Formula; Symmetry; System; Method; Remark; Result; observed
brookite TiO2(010) (Pbca, free-standing slab, 6 cation layers); -; indexed with a = 9.2 Å, b = 5.4 Å, c = 5.1 Å, coverage of 2 H2O per 47 Å² on each surface; r2SCAN on r2SCAN+rVV10 geometries; "not checked against measurements; sensitive to the arrangement of H"; absolute difference in E_vac between the top and bottom surfaces 0.00 eV; -
amorphous Ga-Zn-O with Ga:Zn = 1:2; -; "O atom (bonded to 2 Ga and 1 Zn; 2.82 Å from the defect) at interstitial H (charge -1; as H on metal; nearest metals Zn at 1.7 Å, Ga at 1.7 Å, Ga at 2.7 Å, Zn at 2.8 Å and Zn at 3.1 Å)"; LAK on r2SCAN geometries; "such values missed their lab check; a learned potential made the glass; usually not the lowest form at this charge"; C_Q (e²qQ/h) of ¹⁷O 2.99 MHz; -
β-Si3N4; P63/m; Ge on Si's site next to P on Si's site, net spin 0 μB at charge +1 and 1 μB at charge 0; DD-r2SCAN; one charge is never the lowest (negative U); "transition level ε(+/0) measured from the VBM 5.19 eV; donor ionization energy (+/0) 1.77 eV"; -
an O vacancy with added 2 H near the interface of orthorhombic Hf0.5Zr0.5O2(100) on amorphous SiO2; -; 5.7 Å into the amorphous SiO2 from interface 1; HSE06 hybrid DFT; "one site in one model; one charge is only metastable; the passivant doesn't stay bonded at the defect; includes a wider rearrangement of the stack; this method missed its lab check"; E(+3/+2) − E_v, orthorhombic Hf0.5Zr0.5O2 -0.53 eV; -
Rh(100) with adsorbed CH3C(O)2CHC(CH)O; -; -; rev-vdW-DF2; -; "shortest C-Rh distance (adsorbate C, surface Rh) 2.01 angstrom; shortest O-Rh distance (adsorbate O, surface Rh) 1.98 angstrom; longest C-C bond length in the adsorbate 1.54 angstrom; d_max(C-O) within the adsorbate 1.47 angstrom"; -
hydroxylated monoclinic HfO2(001), with 7.6 bridging OH per nm², then modified (OH replaced by F: 0.9 per nm²); -; recoil ejection of Hf from the surface, kick along the outward normal to the Hf atom, which has 5 Hf-O and 1 Hf-F bonds to the surface and lies 1.75 Å below the highest atom, 1.06 nm² cell at 0 K, one trajectory after a recoil of 17.22 eV; r2SCAN molecular dynamics; may be off, as the trajectory didn't conserve energy well; "PE gain (t = 13.3 fs) 2.24 eV; PE gain (t = 25.3 fs) 4.21 eV; PE gain (t = 40.3 fs) 6.26 eV; PE gain (t = 58.3 fs) 8.07 eV; PE gain (t = 77.8 fs) 9.38 eV; PE gain (t = 103.3 fs) 10.45 eV"; -
an adlayer of atomic C on Al/Cu-terminated η2-CuAl(001) (axes b < c < a); -; 1.23 nm² cell; optB88-vdW//rev-vdW-DF2; not checked against measurements; mean reaction energy per adsorbate for forming the adlayer from CH4(g) and H2(g), at 0.8 nm⁻² 2.29 eV; -
non-crystalline In–Ga–Zn oxide with [In]:[Ga]:[Zn] = 1:1:2; -; O atom (neighbours Ga at 1.86 Å (which has 4 O), Zn at 1.97 Å (4 O), Zn at 2.10 Å (4 O), In at 2.39 Å (6 O)), quenched, defect-free, sample ID 7; r2SCAN ΔSCF; "not checked against measurements; a learned potential made the glass"; O 1s XPS binding energy shift vs. the mean over O atoms in the defect-free film 0.45 eV; -
Ru(10-10) at a terrace loading of 1.1 Cl/nm²; -; etch step *RuOCl2 + *Cl → RuOCl3(g) (the Ru is an adatom, and takes Cl from the terrace), 0.92 nm² surface cell; rev-vdW-DF2//r2SCAN+rVV10; "not checked against measurements; its electronic state is in doubt; r2SCAN+rVV10's magnetism here may be an artefact"; reaction energy excluding product desorption 0.43 eV; -
dissociation of adsorbed CH3C(CH)OH into adsorbed CH3C(CH)O and H on the Co/Si-terminated CoSi2(110) surface; -; -; r2SCAN+rVV10//rev-vdW-DF2; not checked against measurements; reaction energy at infinite separation of the adsorbed species -0.86 eV; -
SiClOCH3 adsorbed on Si-terminated HfSi(210) (axes b < c < a); -; -; rev-vdW-DF2; -; "shortest O-Hf distance (adsorbate O, surface Hf) 2.31 angstrom; shortest Si-Hf distance (adsorbate Si, surface Hf) 2.55 angstrom; nearest-neighbour distance from adsorbate Si to surface Si 2.85 angstrom; shortest Cl-Hf distance (adsorbate Cl, surface Hf) 2.72 angstrom; C-H bond length of the adsorbed species 1.10 angstrom; C-O bond length of the adsorbed species 1.45 angstrom"; -
cubic TaC; Fm-3m, no. 225; hafnium diffusing by the vacancy mechanism, occupying the Ta lattice site, associated with a missing Ta atom; PBEsol on r2SCAN geometries; the same calculation in r2SCAN missed its lab check; E_a for diffusion at constant c_v 5.76 eV; -
non-crystalline In–Ga–Zn oxide with [In]:[Ga]:[Zn] = 10:1:1; -; In atom (bonded to 5 O at 2.11 to 2.23 Å), quenched, defect-free, sample ID 7; r2SCAN with semicore states; "such values missed their lab check, which had only other elements; a learned potential made the glass"; ¹¹⁵In NQCC (C_Q) 360 MHz; -
cubic RuSi; Pm-3m, no. 221; P = 4 GPa, hydrostatic and constant; RPBE; -; lattice parameter a 2.933 angstrom; RuSi (CsCl type, Pm-3m) at ambient pressure: a = 2.909 Å
orthorhombic TiSi; Pnma, no. 62; free-standing [001] nanowire (d = 0.48 nm), 6 atoms/cell, cell formula Ti3Si3, 300 K, I ∥ wire axis; RPBE on rescaled r2SCAN geometries; "not checked against measurements; partly reconstructed from the ideal cut; functionals differ widely on its moments; very sensitive to the Fermi level; another spin state competes"; ballistic conductance G with a rigid +0.2 eV shift of the Fermi level 1.33 G₀; -
vertically stacked bilayer of ZrSSe over PtSe2 (ZrSSe ordered Se-Zr-S from below) in AbC BcA stacking; -; stacking listed bottom to top, anions in uppercase, layers strained to a common in-plane lattice constant; optB86b-vdW; not checked against measurements; calculated energy gap 0.4 eV; -
elementary step CH3CH2OH* → CH3CHOH* + H* on CH2CHCH2-covered Mo(110) with 2.7 preadsorbed CH2CHCH2 per nm²; -; surface cell area 1.12 nm²; RPBE//rev-vdW-DF2; not checked against measurements; reaction energy at infinite separation of the adsorbed species -0.02 eV; -
amorphous phase of InGaZnO4 (3 K/ps quench); -; "In atom (bonded to 5 O; 3.29 Å from the defect) at an O vacancy (charge +2; the missing O was bonded to 1 In and 1 Ga; nearest metals In at 2.3 Å, Zn at 2.9 Å, Ga at 3.1 Å, In at 3.2 Å and In at 3.3 Å)"; r2SCAN meta-GGA; "such values missed their lab check, which had only other elements; a learned potential made the glass; includes a lasting rearrangement of the glass"; "¹¹⁵In NQCC (C_Q) -200 MHz; EFG asymmetry parameter η 0.34"; -
Si30C10O55H30 model of organosilicate glass (SiCOH) with a methyl-to-silicon ratio of 1:3; -; reaction Si-O + CH3OH → Si-OCH3 + H-O of one molecule with one Si-O bond, for one 1.62 Å Si–O bond chosen for its low-energy transition state, attacked Si coordinated by 4 O, leaving O by 2 Si, Si–O–Si angle 122°; r2SCAN+rVV10; "this method missed its lab check on reaction energies; the glass is a bond-switching model"; "Gibbs free energy of reaction at 25 °C with each gas at 1 bar 0.25 eV; Gibbs free energy of reaction at 400 °C with each gas at 1 bar 0.90 eV; Gibbs free energy of reaction at 900 °C with each gas at 1 bar 1.70 eV"; -
zincblende BP; No. 216; Cu substitutional on B, defect charge of -2; HSE06 (partly with r2SCAN force constants) + T-matrix; "not checked against measurements; from a small supercell, whose images affect the defect strongly"; f_res,min from the phonon scattering phase shifts, sharp or broad resonance 4.5 THz; -
Ta; Im-3m; Hf on Ta's site; RPBE; the same calculation in PBEsol missed its lab check; "trace of the relaxation volume tensor 3.7 Å3; slope of the defect formation energy versus biaxial strain in the (110) plane (tensile positive) -42 meV/%; slope of defect formation energy vs. axial tensile strain, uniaxial stress in the [100] direction -10 meV/%"; -
uncharged 180° wall between polar domains in SnS-structured monolayer SiSe; -; wall begun between two rows, 2 walls / 10 cells; r2SCAN+rVV10; "not checked against measurements; the wall may be at a saddle, and functionals differ widely"; "domain-wall energy per unit length (negative when stripes are favoured) 203.76 meV/Å; wall width w from the largest gradient between rows 4.5 angstrom; peak polar displacement between the walls normalised to that of the uniformly polarised layer 1.02"; -
amorphous In-Zn-O with In:Zn = 1:2; -; "Zn atom (bonded to 4 O; 3.41 Å from the defect) at interstitial H (charge -1; as H on metal; nearest metals Zn at 1.7 Å, In at 2.0 Å, Zn at 2.7 Å, In at 2.8 Å and Zn at 2.9 Å)"; LAK on r2SCAN geometries; "such values missed their lab check; a learned potential made the glass; usually not the lowest form at this charge; includes a lasting rearrangement of the glass"; ⁶⁷Zn NMR quadrupolar coupling parameter C_Q -23.6 MHz; -
hexagonal Hf; P6_3/mmc, no. 194; C_i diffusion, rate-limiting transition state for 3D diffusion, C adjacent to 5 Hf; r2SCAN meta-GGA; rough, from a coarse k-mesh; trace of the relaxation volume tensor 8.4 Å3; -
Al0.25Ga0.75N with SiO2 films on its polar faces; -; "interstitial H (charge +1; 5.1 Å into the Al0.25Ga0.75N from the interface at the N face (000-1) of Al0.25Ga0.75N; nearest its centre are H at 0.0 Å, N at 1.0 Å and Ga at 2.0 Å) in a stack"; PBEsol on HSE06 geometries; "atoms' shifts narrowly missed their lab check; one small model of the interface"; "initial-state contribution to the defect-induced N 1s binding-energy shift of an atom 2.7 Å from the defect's center 0.50 eV; initial-state contribution to the defect-induced N 1s binding-energy shift of an atom 2.9 Å from the defect's center 0.50 eV; initial-state contribution to the defect-induced N 1s binding-energy shift of an atom 3.0 Å from the defect's center 0.29 eV; initial-state contribution to the defect-induced N 1s binding-energy shift of an atom 3.1 Å from the defect's center 0.29 eV; initial-state contribution to the defect-induced Ga 2p binding-energy shift of an atom 3.2 Å from the defect's center 0.32 eV; initial-state contribution to the defect-induced N 1s binding-energy shift of an atom 3.2 Å from the defect's center 0.28 eV"; -
a free-standing (100) film of 8 cation layers cut from tetragonal (P42/nmc) Hf0.5Zr0.5O2; -; indexed on a 3.6 × 3.6 × 5.2 Å cell, Hf and Zr in alternate planes, with 1 × (O replaced by 2 Cl) on each face per 37 Å² cell; one-shot HSE06 on r2SCAN+rVV10 orbitals and geometries; "this method missed its lab check; the k-mesh can miss a band edge"; ionisation energy from the bulk band edge (mean of both faces) 9.71 eV; -
second transition state for hydrolysis of the Si–O bond in the SiO2 cluster model Si(OSiH3)(OH)2-OSiH3 in water; -; "2 further explicit waters, in pure water, associative path; at this point: H transfer"; B3LYP-D4/C-PCM; -; "r(Si–O_leaving) 1.754 angstrom; absolute value of the imaginary frequency 476 cm^-1"; -
α-cristobalite SiO2(101) surface with 4.9 single silanol groups per nm²; -; "Mo atom (in C10H26MoN3O; bonded to 3 N and O, and to O of the surface) of the adsorbed product of the step O-Mo(NtBu)2(NMe2)* + H2O → O-Mo(NtBu)(NHtBu)(NMe2)(OH)* (earlier: Mo(NtBu)2(NMe2)2 binds at O-H and loses NMe2 as HNMe2), surface concentration Γ = 0.61 nm⁻²"; r2SCAN ΔSCF on r2SCAN+rVV10 geometries; "not checked against measurements; the product may have lower forms; less sure for a transition metal in a compound"; "core-level Mo 3d5/2 binding-energy shift (relative to Mo bonded to 4 N in gaseous Mo(NtBu)2(NMe2)2) 1.72 eV; initial-state part of the Mo 3d5/2 shift (relative to Mo bonded to 4 N in gaseous Mo(NtBu)2(NMe2)2) 2.30 eV; final-state (screening) part of the Mo 3d5/2 shift (relative to Mo bonded to 4 N in gaseous Mo(NtBu)2(NMe2)2) -0.58 eV"; -
gaseous TeMe(OtBu)⁺; -; doublet, cation of: (tert-butoxo)(methyl)tellurium; ωB97X-D3(BJ); -; "central atom–ligand distance d(Te–C) 2.083 angstrom; Te–O distance 1.877 angstrom; ∠C–Te–O 92 °"; -
NiAl; Pm-3m; randomly placed interstitial C atoms, 6.1 per 100 lattice sites, begun on the site that a learned potential chose; DFT (PBEsol); "the interstitials may not be on their most stable site; many interstitials left their starting site"; energy change per interstitial when started instead from the DFT-search site -0.02 eV; -
product complex (PC) for TiH2Cl2 + H2 → TiH3Cl + HCl (protolysis, gas phase); -; 2S+1 = 1; ωB97X-D3(BJ); -; "H–Cl distance (bond formed in the reaction) 1.29 angstrom; Mayer bond order for the hydrogen–chlorine bond established in the course of the reaction 0.95"; -
Ag at the Ir(111)/TiN(111) coincidence interface with Ti-terminated TiN; -; A = 1.02 nm² per solute, coincidence lattice of 16:13 surface meshes, azimuthal rotation 13.9°, TiN strained by 0.8% and 0.8%; RPBE; "not checked against measurements; an idealized interface, with no sites tried inside the TiN"; solute binding energy at the most stable site relative to a substitutional site in bulk Ir, negative if bound -0.38 eV; -